Computed values

With r2SCAN+D4, we obtain for orthorhombic PtSiZr [No. 62] an energy of formation of -1.25 eV per atom.
With r2SCAN+rVV10, we obtain for orthorhombic HgPd<sub>2</sub> [No. 62] a density of 14.01 g/cm³, a cohesive energy of 3.44 eV/atom and a states at Fermi level of 0.27 per eV per atom.
With r2SCAN with spin-orbit coupling, we obtain for tetragonal In<sub>2</sub>LiPS<sub>2</sub> [No. 115] a spin splitting at the valence edge in r2SCAN of 1 meV, a Rashba coefficient of the valence edge in r2SCAN of 0.10 eV Å, a spin splitting at the conduction edge in r2SCAN of 0.000 meV, a Rashba coefficient of the conduction edge in r2SCAN of 0.02 eV Å and a valley splitting of the valence edge in r2SCAN of 0.000 meV.
With r2SCAN+rVV10, we obtain for hexagonal HgK<sub>6</sub>Se<sub>3</sub>Te [No. 186] a volume of 34.3 Å³ per atom.
Calculations on hexagonal InMo<sub>3</sub>Te<sub>3</sub> [No. 176] with r2SCAN+rVV10 yield a density of 7.35 g/cm³, an energy above competing phases of -9 meV/atom and a cohesive energy of 4.30 eV/atom.
With r2SCAN+rVV10, we obtain for tetragonal Cl<sub>6</sub>Cs<sub>2</sub>HgNi [No. 139] a density of 4.45 g/cm³, an energy above competing phases of 91 meV/atom and a cohesive energy of 3.01 eV/atom.
Calculations on monoclinic AlC<sub>2</sub>O<sub>3</sub> [No. 12] with r2SCAN+rVV10 yield a static permittivity of 5.4.
Calculations on LiAuI4 [P21/c] with r2SCAN+D4 yield a mean electron mass of 0.77 electron masses.
With PBEsol, fully quasi-harmonic, we obtain for rhombohedral CaN<sub>2</sub>Nb [No. 166] a mean linear thermal expansion at 300 K in the full quasi-harmonic approximation by PBEsol of 11.4 10⁻⁶/K.
With r2SCAN+rVV10, we obtain for TlYSe2 [R-3m] a density-of-states mass of the electrons of 3.46 mₑ, an electron mass in the lightest direction of 0.57 mₑ, an electron mass in the heaviest direction of 3.39 mₑ, an electrons' distance to the next band at their edge of 0.12 eV, a density-of-states mass of the holes of 0.31 mₑ and a hole mass in the lightest direction of 0.17 mₑ.
Calculations on K3Ba3SbP2 [P-62m] with r2SCAN+rVV10 yield an energy of formation of -0.85 eV per atom.
With r2SCAN, we obtain for cubic AlPt<sub>3</sub> [No. 221] a computed band gap of 0.00 eV.
With HSE06, we obtain for trigonal CN<sub>2</sub>O<sub>2</sub>Sm<sub>2</sub> [No. 164] (remark: 4f levels left out) a computed band gap of 5.11 eV.
Calculations on trigonal As<sub>2</sub>O<sub>6</sub>Pb [No. 162] with a fit to the RPA's screening (on r2SCAN's bands) yield an inverse range of the screening of 1.38 Å⁻¹.
Calculations on tetragonal Be<sub>12</sub>Mo [No. 139] with r2SCAN yield an energy of formation of -0.13 eV per atom.
With r2SCAN+rVV10, we obtain for trigonal PdPt<sub>2</sub>S<sub>6</sub> [No. 156] (temperature: 300) a lattice thermal conductivity in r2SCAN with dispersion forces at 300 K in the best direction of 118.3 W/(m K), a lattice thermal conductivity in its worst direction at 300 K by the Boltzmann equation in r2SCAN of 0.95 W/(m K), a ratio of the lattice thermal conductivity in r2SCAN with dispersion forces at 300 K in the best direction to that in the worst of 124.0, a mean lattice thermal conductivity with one isotope of each element at 300 K by the Boltzmann equation in r2SCAN of 85.36 W/(m K), a mean width of the phonons, as a share of their frequency, in r2SCAN with dispersion forces at 300 K of 0.3 % and a share of the lattice thermal conductivity that is tunnelling between modes at 300 K by the Boltzmann equation in r2SCAN of 0.0 %.
With HSE06, we obtain for monoclinic BeCuF<sub>4</sub> [No. 14] a computed least direct gap of 5.06 eV.
Calculations on tetragonal CaPPt [No. 109] (wavelength: 800, thickness: 10) with PBEsol, from the optical spectrum yield a plasma energy of the free electrons of 4.03 eV.
Calculations on monoclinic NiP2 [C2/c] with r2SCAN yield a net moment of 0.00 μB per atom.
With r2SCAN, we obtain for monoclinic BiHLa<sub>4</sub>O<sub>9</sub>S<sub>3</sub> [No. 9] a density of 5.31 g/cm³ and a cohesive energy of 5.64 eV/atom.
With phonons alone in PBEsol, at 300 K, we obtain for ScBi [P63/mmc] a mean free path of electrons at 300 K of 21.2 nm.
With a calculation of effective masses (r2SCAN on HSE06's structure, without spin-orbit coupling), we obtain for trigonal barium zincate (BaZnO<sub>2</sub>) [No. 152] a mean hole mass of 4.60 mₑ, a density-of-states mass of the electrons of 0.39 mₑ, an electron mass in the lightest direction of 0.37 mₑ, an electron mass in the heaviest direction of 0.42 mₑ, an electrons' distance to the next band at their edge of 1.69 eV and a density-of-states mass of the holes of 5.61 mₑ.
With r2SCAN, we obtain for tetragonal H<sub>4</sub>Li<sub>2</sub>Pt [No. 139] a net moment of 0.00 μB per atom.
With r2SCAN, we obtain for cubic IrNbSb [No. 216] a net moment of 0.33 μB per atom.